* ZrSHCl (R3m), isolated sheet, N = 2 layers: HSE06+D3 theoretical VBM–CBM gap 1.72 eV
* ordered Cs0.2Rb0.8Br (I4/mmm): DFT-HSE06 theoretical VBM–CBM gap 5.35 eV
* (11-20) Ta2BP surface (P63/mmc), 5.0 Å thick film: DFT-HSE06 theoretical VBM–CBM gap 0.00 eV
* gold indium antimonide (Au6In3Sb2) (P21/c): OFR2 theoretical VBM–CBM gap 0.00 eV
* zirconium platinum germanide (Zr2PtGe), film, in (010) orientation,, thickness t ≈ 8 Å (ordered-cell indices), Ag substitution at the outermost Pt sites: DFT-HSE06 theoretical VBM–CBM gap 0.00 eV
* cesium rubidium indium bromide (CsRbIn2Br4) (C2): DFT-HSE06 (remark: doubtful: it relaxed to a cell whose proportions differ from the given one's by over 8%) theoretical VBM–CBM gap 3.16 eV
* magnesium indium arsenide (MgIn2As2), film, in (10-10) orientation,, ≈10-Å-thick layer, indices in the ordered crystal's lattice basis: BEEF-vdW theoretical VBM–CBM gap 0.00 eV
* TaPd5Ag2 intermetallic (Fmmm): DFT-HSE06 theoretical VBM–CBM gap 0.00 eV